Computed values

the Si(NH2)2(OH)-N(SiH3)2 + NH4⁺/HF2⁻ reaction in water (Si–N cleavage, silicon nitride cluster model) (associative reaction path, 1 M etchant as a preformed complex, 3 added explicit waters) was studied in ωB97M-V/C-PCM//B3LYP-D4 (remark: this method missed its lab check), where its free energy of the pre-reaction complex with respect to the isolated reactants at 25 °C equals 20.8 kJ mol⁻¹, its ΔG_TS1 relative to the sum of the isolated reactants (Si–F bond making, T = 25 °C) equals 40.5 kJ mol⁻¹, its free energy of intermediate 1 (adduct) at 25 °C with respect to the separated reactants equals -10.6 kJ mol⁻¹, its Gibbs free energy of TS2 (2 H transfers) relative to the separated reactants at 25 °C equals 33.0 kJ mol⁻¹, its G_rel of intermediate 2 (adduct, 25 °C, reference: reactants at infinite separation) equals -5.2 kJ mol⁻¹ and its G_rel of the 3rd TS (Si-F bond-forming step, T = 25 °C, zero at separated reactants) equals 24.2 kJ mol⁻¹. Within r2SCAN-D4/SMD//B3LYP-D4, water attack on SiH(SiH3)2-H (a cluster analogue of silicon) with Si–H bond rupture in aqueous media (associative pathway in pure water, 6 extra explicit H2O) (remark: this method missed its lab check) is found to have a free energy of the pre-reaction complex with respect to the isolated reactants at 25 °C of 26.0 kJ mol⁻¹, a ΔG of the adduct intermediate with respect to the separate reactants at 25 °C of 93.6 kJ mol⁻¹, a relative Gibbs free energy of transition state 2 at 25 °C (Si–H bond cleavage plus 2 H transfers, separated reactants = 0) of 94.5 kJ mol⁻¹ and a relative free energy of the product complex (PC) at 25 °C, with the sum of the isolated reactants set to zero of -27.9 kJ mol⁻¹. the aqueous cleavage of the Si-O bond of Si(OH)2F-OSi(OH)3 (a cluster model of SiO2) by acid hydrolysis with H3O⁺ (2 further explicit waters, etchant at 1 mol/L, associative path) was studied in PBE0-D3(BJ)/SMD//B3LYP-D4 (remark: this method missed its lab check; probably too high, as the hydronium must stay beside the bond), where its free energy of the pre-reaction complex with respect to the isolated reactants at 25 °C equals 15.8 kJ mol⁻¹, its ΔG_TS1 relative to the sum of the isolated reactants (Si–O bond making, T = 25 °C) equals 57.6 kJ mol⁻¹, its free energy of intermediate 1 (adduct) at 25 °C with respect to the separated reactants equals 52.5 kJ mol⁻¹, its relative free energy of the second transition structure (H transfer) at 25 °C, with the sum of the isolated reactants set to zero equals 83.8 kJ mol⁻¹, its G_rel of intermediate 2 (adduct, 25 °C, reference: reactants at infinite separation) equals 80.9 kJ mol⁻¹ and its relative free energy of the product complex (PC) at 25 °C, with the sum of the isolated reactants set to zero equals 41.6 kJ mol⁻¹. HO2⁻-mediated oxidation of the Si-Si bond of Si(OH)3-Si(SiH3)2GeH3 (cluster model for SiGe) in water (stepwise oxidation mechanism, 3 additional explicit waters, etchant concentration 1 mol/L) was studied in ωB97M-V/C-PCM//B3LYP-D4 (remark: this method missed its lab check), where its free energy of the pre-reaction complex with respect to the isolated reactants at 25 °C equals -16.2 kJ mol⁻¹, its ΔG_TS1 relative to the sum of the isolated reactants (Si–O bond making, T = 25 °C) equals 15.2 kJ mol⁻¹, its ΔG of the adduct intermediate with respect to the separate reactants at 25 °C equals -9.9 kJ mol⁻¹, its G(TS2) − G(separated reactants) at 25 °C (TS2: Si–O formation, Si–Si and O–O cleavage, 2 H transfers) equals 19.9 kJ mol⁻¹ and its relative free energy of the product complex (PC) at 25 °C, with the sum of the isolated reactants set to zero equals -528.9 kJ mol⁻¹. oxidation of SiH(NH2)2-H at its Si-H bond by HO2⁻ in aqueous solution (cluster model of H-rich nitride or polysilazane) (stepwise oxidation mechanism, 3 additional explicit waters, etchant concentration 1 mol/L) was studied in r2SCAN-D4/SMD//B3LYP-D4 (remark: this method missed its lab check), where its free energy of the pre-reaction complex with respect to the isolated reactants at 25 °C equals 9.5 kJ mol⁻¹, its ΔG at 25 °C from the separated reactants to the first transition state (Si–O bond formation with hydrogen transfer) equals 30.4 kJ mol⁻¹, its free energy of intermediate 1 (adduct) at 25 °C with respect to the separated reactants equals 11.5 kJ mol⁻¹, its relative free energy of the second transition structure (H transfer) at 25 °C, with the sum of the isolated reactants set to zero equals 16.1 kJ mol⁻¹, its G_rel of intermediate 2 (adduct, 25 °C, reference: reactants at infinite separation) equals -11.2 kJ mol⁻¹ and its ΔG of TS3 vs. separated reactants (Si-O bond forming, 2 H transfers, 25 °C) equals 44.4 kJ mol⁻¹. Within ωB97M-V/C-PCM//B3LYP-D4, the cleavage of the Si–N bond of the silicon nitride cluster model SiF3-N(SiH3)2 by HF in aqueous solution (1 extra explicit H2O, 1 M etchant, associative mechanism) (remark: this method missed its lab check) is found to have a free energy of the pre-reaction complex with respect to the isolated reactants at 25 °C of 31.7 kJ mol⁻¹, a ΔG at 25 °C from the separated reactants to the first transition state (Si–F bond formation with hydrogen transfer) of 46.1 kJ mol⁻¹, a free energy of intermediate 1 (adduct) at 25 °C with respect to the separated reactants of 51.7 kJ mol⁻¹, a relative free energy of the second transition structure (H transfer) at 25 °C, with the sum of the isolated reactants set to zero of 78.7 kJ mol⁻¹, a G_rel of intermediate 2 (adduct, 25 °C, reference: reactants at infinite separation) of -0.5 kJ mol⁻¹ and a G_rel of the 3rd TS (Si-O bond-forming step, T = 25 °C, zero at separated reactants) of 10.3 kJ mol⁻¹. Within ωB97M-V/SMD//B3LYP-D4, the Si-O bond-breaking step in the wet etch of Si(CH3)2(OH)-OSi(OH)3 (low-k organosilicate glass cluster model) by aqueous F⁻ with NH4⁺ (associative reaction path, 1 M etchant as a preformed complex, 3 added explicit waters) (remark: this method missed its lab check) is found to have a free energy of the pre-reaction complex with respect to the isolated reactants at 25 °C of 4.9 kJ mol⁻¹, a ΔG_TS1 relative to the sum of the isolated reactants (Si–F bond making, T = 25 °C) of 69.2 kJ mol⁻¹, a ΔG of the adduct intermediate with respect to the separate reactants at 25 °C of 49.3 kJ mol⁻¹, a ΔG(TS2, Si–O cleavage + H transfer) vs. separated reactants at 25 °C of 67.1 kJ mol⁻¹ and a relative free energy of the product complex (PC) at 25 °C, with the sum of the isolated reactants set to zero of 31.2 kJ mol⁻¹. Ge–Ge bond rupture on HF2⁻ attack in aqueous medium (germanium represented by the cluster GeH2(GeH3)–GeH3) (direct reaction in 1 M etchant without forming an adduct, 4 extra explicit solvent waters) was studied in ωB97M-V/SMD//B3LYP-D4 (remark: this method missed its lab check), where its free energy of the pre-reaction complex with respect to the isolated reactants at 25 °C equals 24.1 kJ mol⁻¹ and its relative free energy of the post-cleavage intermediate carrying a new group on its center (25 °C, sum of isolated reactants set to zero) equals 141.9 kJ mol⁻¹. Within PBE0-D3(BJ)/SMD//B3LYP-D4, the aqueous etch step in which H3PO4 breaks the Si-N bond of SiF2-NH in silicon nitride modeled as the ring cluster SiF2NH(SiH2NH) (3 additional explicit water molecules, 1 M etchant, associative mechanism) (remark: this method missed its lab check) is found to have a free energy of the pre-reaction complex with respect to the isolated reactants at 25 °C of 24.1 kJ mol⁻¹, a free energy of intermediate 1 (adduct) at 25 °C with respect to the separated reactants of 19.6 kJ mol⁻¹, a Gibbs free energy of TS2 (2 H transfers) relative to the separated reactants at 25 °C of 21.6 kJ mol⁻¹, a G_rel of intermediate 2 (adduct, 25 °C, reference: reactants at infinite separation) of -59.0 kJ mol⁻¹, a Gibbs energy ΔG of transition state 3 (hydrogen transfer step) with respect to infinitely separated reactants at 25 °C of -44.1 kJ mol⁻¹ and a Gibbs energy of the third reaction intermediate (adduct) minus the summed Gibbs energies of the individual reactants at 25 °C of -39.2 kJ mol⁻¹. Within PBE0-D3(BJ)/SMD//B3LYP-D4, HF cleavage of the Si-O bond of SiH(CH3)2-OSiH3, a cluster model of a silylated oxide or low-k film, in water (3 additional explicit water molecules, 1 M etchant, associative mechanism) (remark: this method missed its lab check) is found to have a free energy of the pre-reaction complex with respect to the isolated reactants at 25 °C of 26.1 kJ mol⁻¹, a ΔG of the adduct intermediate with respect to the separate reactants at 25 °C of 83.7 kJ mol⁻¹, a free energy at 25 °C of the transition state TS2 for Si–O cleavage with 2-fold H transfer relative to the reactants at infinite separation of 84.9 kJ mol⁻¹ and a relative free energy of the product complex (PC) at 25 °C, with the sum of the isolated reactants set to zero of 21.9 kJ mol⁻¹. the OH⁻-induced splitting of the Si–N bond of the water-solvated silicon nitride cluster Si(NH2)3-NH2 (6 additional explicit water molecules, 1 M etchant, associative mechanism) was studied in ωB97M-V/C-PCM//B3LYP-D4 (remark: this method missed its lab check), where its free energy of the pre-reaction complex with respect to the isolated reactants at 25 °C equals 30.3 kJ mol⁻¹, its ΔG_TS1 relative to the sum of the isolated reactants (Si–O bond making, T = 25 °C) equals 71.0 kJ mol⁻¹, its free energy of intermediate 1 (adduct) at 25 °C with respect to the separated reactants equals 43.0 kJ mol⁻¹, its G_rel of intermediate 2 (adduct, 25 °C, reference: reactants at infinite separation) equals 16.9 kJ mol⁻¹, its Gibbs energy of the third reaction intermediate (adduct) minus the summed Gibbs energies of the individual reactants at 25 °C equals 27.7 kJ mol⁻¹ and its relative free energy of the product complex (PC) at 25 °C, with the sum of the isolated reactants set to zero equals -39.1 kJ mol⁻¹. water attack on cluster-modeled SiO2 (Si(OSiH3)F2-OSiH3) with Si-O bond rupture in aqueous solution (without additional explicit water molecules, etchant 1 mol L⁻¹, direct path (no adduct)) was studied in r2SCAN-D4/SMD//B3LYP-D4 (remark: this method missed its lab check), where its free energy of the pre-reaction complex with respect to the isolated reactants at 25 °C equals 12.9 kJ mol⁻¹, its TS Gibbs energy relative to the separated reactants at 25 °C (Si-O formation, Si-O rupture, H transfer) equals 117.3 kJ mol⁻¹ and its relative free energy of the product complex (PC) at 25 °C, with the sum of the isolated reactants set to zero equals 24.4 kJ mol⁻¹.